Computed values

Sb₂Te₃ in R3̄m, tetradymite structure, in tension along [2-1-10], other stresses relaxed by r²SCAN+rVV10 (remark: past the first instability in r2SCAN+rVV10) => volumetric strain at a tensile strain of 27.5% -1.2 %
PtAl2 in Fm-3m, fluorite-type structure, under a constant hydrostatic pressure of 8 GPa, in tension along [111], other stresses relaxed, stress and strain counted from the hydrostatic state by r²SCAN (remark: past the first instability in r2SCAN) => volumetric strain at a tensile strain of 22.5% 4.1 %, volumetric strain at a tensile strain of 25% 5.0 %, volumetric strain at a tensile strain of 27.5% 6.1 %, volumetric strain at a tensile strain of 30% 7.0 %, volumetric strain at a tensile strain of 32.5% 8.0 %, volumetric strain at a tensile strain of 35% 8.9 %
WC in P6̄m2, WC-type structure, in shear on (11-20) along [0001], other stresses relaxed by r²SCAN => volumetric strain at a shear strain of 21% 3.6 %, volumetric strain at a shear strain of 24.5% 4.8 %, volumetric strain at a shear strain of 28% 6.0 %
AlN in P6₃mc, periodically ordered alloy containing 1 B_Al per 4 Al lattice sites, wurtzite structure, neutral Al3BN4 cell of symmetry Cm, B fills whole (0001) planes, in tension along [0001], other stresses relaxed by r²SCAN (remark: the cell distorts with no load, and only one orientation of that was followed; B has broken a bond, so the cell is no longer wurtzite) => volumetric strain at a tensile strain of 15% 10.4 %, volumetric strain at a tensile strain of 17.5% 12.6 %, volumetric strain at a tensile strain of 18.8% 13.7 %, volumetric strain at a tensile strain of 20% 15.0 %
Ge in Fd3̄m, periodically ordered alloy containing 1 Zn_Ge per 16 Ge lattice sites, neutral Ge15Zn cell of symmetry F-43m, in tension along [111], other stresses relaxed by r²SCAN => volumetric strain at a tensile strain of 15% 9.9 %, volumetric strain at a tensile strain of 17.5% 11.9 %, volumetric strain at a tensile strain of 20% 13.7 %, volumetric strain at a tensile strain of 22.5% 15.2 %
Co in P6₃/mmc, in shear on (10-10) along [-12-10], other stresses relaxed by PBEsol => volumetric strain at a shear strain of 1.4% 0.0 %, volumetric strain at a shear strain of 3.5% 0.1 %, volumetric strain at a shear strain of 7% 0.3 %, volumetric strain at a shear strain of 10.5% 0.6 %, volumetric strain at a shear strain of 12.2% 0.8 %, volumetric strain at a shear strain of 14% 1.0 %